reaction Ru(C6H6)(chd)* → Ru(chd)* + C6H6* on Ru(0001) precovered with 7.5 CO per nm², 1.59 nm² cell, chd: 1,3-cyclohexadiene; harmonic transition-state theory on rev-vdW-DF2 (remark: this method missed its lab check on clean surfaces' barriers; the path may rise further; only an estimate, as no saddle converged; may be too fast, as any rise to the separated fragments isn't counted); base-10 logarithm of the forward reaction rate constant in s⁻¹ at 200 °C 2.5; base-10 logarithm of the forward reaction rate constant in s⁻¹ at 300 °C 4.2; base-10 logarithm of the forward reaction rate constant in s⁻¹ at 400 °C 5.3
rutile GeO<sub>2</sub>, Ni<sub>Ge</sub>, net spin 1 μB at charge -1 and 2 μB at charge -2; r²SCAN (remark: this method missed its lab check); transition level ε(-/2-) measured from the VBM 1.76 eV; transition level ε(-/2-) measured down from the CBM 0.74 eV
Ge-I, nearest-neighbor C<sub>Ge</sub>–Bi<sub>Ge</sub> pair, net spin 0 μB at charge +1 and 1 μB at charge 0; r2SCAN + one-dimensional multiphonon theory with HSE06 coupling (remark: from an extrapolated curve; near or past the s-wave limit, so it only shows fast capture; such values missed their lab check badly, and real capture can be far faster); direct non-radiative multiphonon capture cross-section for electrons at room temperature, defect initially in charge state +1 2.9e-13 cm²
m-ZrO<sub>2</sub>, nearest-neighbor F<sub>i</sub>–N<sub>O</sub> pair, charge -1, spin 1/2, on the O site with 3 Zr at a mean 2.09 Å, about C1 symmetry, nucleus: F with 1 N at 2.16 Å, 3 Zr at 2.23 to 2.54 Å and 3 O at 2.36 to 2.47 Å, part of the defect, 2.16 Å from the atom with the most spin; PBEsol on HSE06 geometries (remark: this charge is never the stable one; in a test radical the isotropic part was over 25% off the all-electron value); isotropic ¹⁹F hyperfine coupling constant 465 MHz; axial component b of the fluorine-19 hyperfine interaction (A∥ = a<sub>iso</sub> + 2b) 163 MHz